Computed values

Crystal & Space group & Method & ρ(300 K) [μΩ-cm] & experiment \\
\hline
TiNiP & Pnma & r²SCAN & 84.7 & - \\
TiVC2 & Pmmn & r²SCAN & 36.9 & - \\
Sc2IrZn & Fm-3m & r²SCAN & 17.3 & - \\
BiNb & P4/nmm, tetragonal & r²SCAN & 47.4 & - \\
AlYSi & Cmcm, orthorhombic & GGA-PBEsol & 16.8 & - \\
Al$_4$CuSc & P4/mmm, tetragonal & r²SCAN & 12.0 & - \\
MgPmGe & I4/mmm, tetragonal & r²SCAN & 45.8 & - \\
LiC6 & Cmmm & r²SCAN & 5.5 & LiC6 (P6/mmm): resistivity 10 μΩ cm (along a, 298 K, conductivity, stage 1 intercalated graphite) \\
HfIn$_7$O$_{12}$ & R$\bar{3}$, rhombohedral & r²SCAN & 20.5 & - \\
Be$_2$Ti$_2$C$_3$ & P$\bar{3}$m1, trigonal & r²SCAN & 16.0 & - \\
fluorite-type Al$_2$Cu & - & GGA-PBEsol & 3.9 & Al2Cu (I4/mcm): resistivity 6 μΩ cm \\
ScBeSi & P63/mmc & GGA-PBEsol & 16.4 & - \\
Ti$_4$B$_4$CO & R3m, rhombohedral & r²SCAN & 18.5 & - \\
VCrAlB2 & Cmcm & GGA-PBEsol & 26.9 & - \\
Al$_2$Ti$_5$C$_3$ MAX phase & - & r²SCAN & 15.6 & - \\
Hf2O3 & P-4m2 & r²SCAN & 116.4 & - \\
NiP3 & Im-3 & r²SCAN & 66.4 & - \\
Cd$_2$Ti$_5$C$_3$ & R$\bar{3}$m, rhombohedral & GGA-PBEsol & 18.3 & - \\
HoTaB4 & P6/mmm & r²SCAN & 8.0 & - \\
Mg$_2$BC & R3m, rhombohedral & GGA-PBEsol & 8.1 & - \\
MoV$_3$N$_4$ & P$\bar{6}$m2, hexagonal & GGA-PBEsol & 9.6 & - \\
Al$_4$Zn$_4$MgCaGe$_4$ & P3m1, trigonal & r²SCAN & 21.7 & - \\
AlB2-type TiB$_2$ & - & GGA-PBEsol & 6.4 & resistivity 6.7 μΩ cm (single crystal, 298 K, 16.5 and 90 deg orientation to growth axis) \\
Zr$_3$B$_4$S & P6$_3$/mmc, hexagonal & r²SCAN & 10.6 & - \\